Calculated properties

- Na4P4O12·4H2O [P-1]: r2SCAN electron effective mass for density of states calculations 0.55 m₀, effective density of states at the conduction band edge at room temperature 1e+19 cm⁻³, spacing of the two lowest CBs 1.82 eV, hole mass 22 m₀, DOS effective mass m*<sub>DOS</sub> (holes) 13 m₀, effective density of states in the valence band at room temperature 1.1e+21 cm⁻³
- BaNiSb [P2<sub>1</sub>3, #198]: r2SCAN+rVV10 Im ε<sub>inter</sub> at ħω = 3 eV 5.6, Im ε<sub>inter</sub> at ħω = 5 eV 6.2
- NaBiGe2Cl8 [P-1]: r2SCAN+rVV10 shifted to the HSE06 gap refractive index at 589 nm in a direction 47° from the a axis 2.08, principal refractive index at 589 nm (axis inclined 37° to c) 2.19, index of refraction at 36° to the b-axis for a wavelength of 589 nm 2.21
- Zr<sub>3</sub>CoC [Cmcm, #63]: r2SCAN zz component of the Co electric-field-gradient tensor in its principal axis system -5.89 ×10²¹ V/m², (V<sub>xx</sub> − V<sub>yy</sub>)/V<sub>zz</sub> at the Co site 0.89, magnitude of e²qQ/h at the Co site 59.8 MHz, highest-frequency Co NQR line 11.7 MHz, zz component of the C electric-field-gradient tensor in its principal axis system 0.41 ×10²¹ V/m², (V<sub>xx</sub> − V<sub>yy</sub>)/V<sub>zz</sub> at the C site 0.29
- Ca<sub>3</sub>Ag<sub>2</sub>Au<sub>4</sub> [C2/m, #12]: r2SCAN ε′(633 nm) -6.0, Im(ε) at 633 nm 12
- Cs<sub>2</sub>AsOF<sub>5</sub> [I4mm, #107]: r2SCAN effective mass of electrons in the (001) plane 0.86 m₀, conduction-band effective mass along c 0.82 m₀
- MgTiRhIn [P4mm]: r2SCAN zz component of the Mg electric-field-gradient tensor in its principal axis system 0.36 ×10²¹ V/m², (V<sub>xx</sub> − V<sub>yy</sub>)/V<sub>zz</sub> at the Mg site 0.00, magnitude of e²qQ/h at the Mg site 1.73 MHz, highest-frequency Mg NQR line 0.518 MHz, zz component of the Ti electric-field-gradient tensor in its principal axis system 2.47 ×10²¹ V/m², (V<sub>xx</sub> − V<sub>yy</sub>)/V<sub>zz</sub> at the Ti site 0.00
- Sc<sub>2</sub>HfPt<sub>3</sub> [Immm, #71]: r2SCAN K<sub>0</sub> 154 GPa
- Zr4WC5 [R-3m]: r2SCAN cell volume per atom 12.4 Å^3/atom
- N2BrCl [C2/c]: r2SCAN+rVV10 avg. Bader vol. (N) 18.9 Å³, avg. Bader vol. (Br) 32.0 Å³, avg. Bader vol. (Cl) 29.3 Å³
- VNi<sub>4</sub>Ru [Cmcm, #63]: r2SCAN CIE L* 87, a* value -1, CIELAB b* (+ yellow, − blue) 2, CIE 1976 a,b chroma 2
- Sr3WO6 [C2/m]: HSE06 calculated E<sub>gap</sub> 4.43 eV
- beta-RbNdMo<sub>2</sub>O<sub>8</sub>: r2SCAN m<sub>e</sub>* along a 2.0 m₀, conduction-band effective mass along c 2.2 m₀, electron effective mass along the b axis 32 m₀
- PrRh₃C [Pm3̄m]: r2SCAN unscreened plasma energy of the conduction electrons 2.72 eV, lowest plasmon frequency 7.32 eV, solar-weighted absorptance of an optically thick sample 49 %, daylight transmission at 10 nm thickness 16 %, mean ε2 over 800–2500 nm (interband only, no Drude term) 22
- SrNi<sub>6</sub>Al<sub>12</sub> [R-3m, #166]: r2SCAN nickel 3d occupation number per atom 8.9, centre of gravity of the occupied Ni 3d states with respect to the Fermi energy -2.76 eV, aluminum 3p occupation number per atom 2.3, centre of gravity of the occupied Al 3p states with respect to the Fermi energy -4.05 eV
- orthorhombic YMnO3 [Pnma]: r2SCAN+U saturation magnetization 0.82 T; vs expt.: YMnO3 (hexagonal, P63cm): saturation moment per atom = 0.04 μB (in a saturating field, average per Mn over oxygen-deficient strained film on Al2O3 with coexisting ferromagnetic and antiferromagnetic regions, SQUID magnetometry)